Compound & Case & Functional & Result \\
\hline
intermediate in the aqueous cleavage of the Ge-S bond of Ge(OH)3-SGeH3 (a cluster model of sulfur-passivated germanium) by HCl & 3 further explicit waters, etchant at 1 mol/L, its parts already together, associative path; at this point: adduct & ωB97M-V/SMD//B3LYP-D4 & Wiberg bond order between the central Ge and the leaving S 0.53; IAO partial charge of the central Ge 1.48 e; IAO charge q(S) of the leaving atom -0.22 e; Wiberg bond index of the newly formed Ge–Cl bond 0.63 \\
the third transition state in the aqueous cleavage of the Ge-S bond of Ge(OH)3-SGeH3 (a cluster model of sulfur-passivated germanium) by H2O2 (keeping its O-O bond) & 3 further explicit waters, etchant at 1 mol/L, associative path; at this point: Ge-S breaks & ωB97M-V/SMD//B3LYP-D4 & Wiberg bond order between the central Ge and the leaving S 0.24; IAO partial charge of the central Ge 1.70 e; IAO charge q(S) of the leaving atom -0.29 e \\
transition state in the aqueous cleavage of the Ge-S bond of GeH2(OH)-SGeH3 (a cluster model of GeS2) by acid hydrolysis with H3O⁺ & 3 further explicit waters, etchant at 1 mol/L, direct path with no adduct; at this point: Ge-O forms, Ge-S breaks and 2 H transfers & ωB97M-V/SMD//B3LYP-D4 & Wiberg bond order between the central Ge and the leaving S 0.60; IAO partial charge of the central Ge 0.98 e; IAO charge q(S) of the leaving atom -0.38 e; Wiberg bond index (WBI) for the incipient Ge–O bond 0.29 \\
second intermediate in the aqueous oxidation of the Ge-S bond of GeH2(OH)-SGeH3 (a cluster model of GeS2) by H2O2 & 3 further explicit waters, etchant at 1 mol/L, multistep oxidation; at this point: with the bond whole after the oxidant has split & ωB97M-V/SMD//B3LYP-D4 & Wiberg bond order between the central Ge and the leaving S 0.76; IAO partial charge of the central Ge 0.90 e; IAO charge q(S) of the leaving atom 0.47 e \\